First-principles data

Task: estimate the r2SCAN+rVV10 result for the band of the symmetric Mo-O stretch of O bonded to Mo (one mode per cell) at the reacting site after the step O-H* + MoO2Cl2 → O-MoO2Cl* + HCl on OH/H-terminated Si(100)-(2×1) (one of each per dimer, all OH on the same side of the dimer row) (lateral cell size 1.2 nm²) (remark: the product may have lower forms).
Answer: mean length of the stretching bonds 1.686 Å and Cartesian force constant between the bond's two atoms (along the bond) 48.6 eV/Å²

Task: estimate the r2SCAN+rVV10 result for a surface Si atom (bonded to 3 Co, and to N of the adsorbate; 0.2 Å above the adsorbate-free surface's top heavy atom) beside intact adsorbed trisilylamine on bare CoSi2(111), ending in a Si-Co-Si trilayer (coverage 0.91 per nm²) (remark: at best metastable, as a reacted form is lower).
Answer: shortest bond length Si-Co 2.29 Å, longest bond length Si-Co 2.30 Å and bond length Si-N (to the adsorbate) 2.04 Å

Task: estimate the r2SCAN ΔSCF on r2SCAN+rVV10 geometries result for a surface Ru atom (bonded to 6 Al and 4 Ru, and to C and O of the adsorbate; 0.1 Å above the adsorbate-free surface's top heavy atom) beside intact adsorbed EtCOOH on clean RuAl(110) surface (adsorbed at a surface density of 1.00 × 10¹⁴ per cm²) (remark: its lab check passed, but had no case like this).
Answer: core-level Ru 3d5/2 binding-energy shift (relative to the substrate's own line) 0.49 eV, initial-state part of the Ru 3d5/2 shift (relative to the substrate's own line) 0.47 eV and final-state (screening) part of the Ru 3d5/2 shift (relative to the substrate's own line) 0.02 eV

Q: What does LC-ωPBE-D3(BJ)/SMD//B3LYP-D4 give for the aqueous cleavage of the Al-O bond of [Al(OH)3-OSi(OH)3]⁻ (a cluster model of a silicate of Al) by water (hydrolytic cleavage in neat water with 3 additional explicit waters) (remark: this method missed its lab check; the change with temperature is unreliable; the metal has fewer neighbors than in many solids, so may react far more easily than its film; the metal may hold too few waters; ωB97M-V's barriers on metals are below measured ones; forms with a further bridge, which can be much lower, were left out)?
A: The log10 of the Eyring rate per bond in s⁻¹ (80 °C, in pure water) is 1.2 and the log10 of the Eyring rate per bond in s⁻¹ (160 °C, in pure water) is 1.4.

Task: estimate the HSE06 result for rock-salt scandium bismuthide (space group Fm-3m) (cell and coordinates from the r²SCAN meta-GGA) (remark: without dispersion, so weakly bound layers or chains may lie too far apart).
Answer: product ρλ of resistivity and mean free path (constant mean free path) 60.7 ×10⁻¹⁶ Ω m²

Task: estimate the RPBE//rev-vdW-DF2 result for CHNH2* → CNH2* + H* on the Si-terminated Mo3Si(110) surface (remark: not checked against measurements).
Answer: reaction energy (each species adsorbed separately) 0.67 eV

Q: What does r2SCAN+rVV10//rev-vdW-DF2 give for solid W(dmamp)2(NtBu)2 (molecular solid, P-1, 2 f.u. per primitive cell) (remark: the same calculation in rev-vdW-DF2 missed its lab check on differences between like compounds)?
A: The static sublimation energy (no vibrations) is 135.9 kJ/mol and the sublimation enthalpy at 298 K is 132.2 kJ/mol.

Task: estimate the r2SCAN-D4//ωB97X-D3(BJ) result for the gas-phase dissociative ionization e⁻ + SnBr4 → SnBr3⁺ + Br + 2 e⁻ (remark: not checked against measurements).
Answer: thermochemical threshold energy at 0 K 11.22 eV